DFT results

Task: estimate the r²SCAN result for tetragonal ThAu2Ge2 (space group #139).
Answer: mean interband ε2 from 800 to 2500 nm 35